First-principles data

We ran r²SCAN on HSE06 geometries on a P dopant on a N site neighboring a Ca dopant on a Ga site in gallium(III) nitride (charge 0, spin 1/2, about C3v symmetry, nucleus: N with 4 Ga at 1.95 to 1.97 Å, 3.13 Å from the atom with the most spin, mean of 3 alike) and found that its ¹⁴N NQCC is 0.45 MHz and its N↑ − N↓ in the atom's Voronoi cell is 0.065 electrons.

We ran r²SCAN on HSE06 geometries on a Mg dopant on a B site neighboring a C dopant on a N site in zinc-blende boron nitride (charge -1, spin 1/2, about C3v symmetry, nucleus: N with 4 B at 1.54 to 1.58 Å, 2.33 Å from the atom with the most spin, mean of 3 alike) and found that its ¹⁴N NQCC is -0.21 MHz and its N↑ − N↓ in the atom's Voronoi cell is 0.054 electrons.

We ran r²SCAN on HSE06 geometries on the N self-interstitial neighboring a Sc dopant on an Al site in aluminum nitride (charge +2, spin 1/2, about Cs symmetry, nucleus: N with 4 Al at 1.84 to 1.91 Å, 3.02 Å from the atom with the most spin, mean of 2 alike) (remark: the sign means little, as η is near 1) and found that its ¹⁴N NQCC is -0.20 MHz.

When a N dopant on an O site neighboring a Ga dopant on an Al site in alpha-aluminium oxide in No. 167 (charge 0, spin 1/2, about C1 symmetry, nucleus: N with 1 Ga at 1.89 Å and 3 Al at 1.89 to 2.03 Å, part of the defect and with the most spin) is calculated with r²SCAN on HSE06 geometries, the ¹⁴N NQCC is 5.75 MHz and the N↑ − N↓ in the atom's Voronoi cell is 0.797 electrons.

We ran r²SCAN on HSE06 geometries on a Hf dopant on a Si site neighboring a B dopant on a Si site in beta-silicon nitride (charge 0, spin 1/2, about Cs symmetry, nucleus: N with 3 Si at 1.75 to 1.76 Å, 2.82 Å from the atom with the most spin, mean of 2 alike) and found that its ¹⁴N NQCC is -1.34 MHz and its N↑ − N↓ in the atom's Voronoi cell is 0.083 electrons.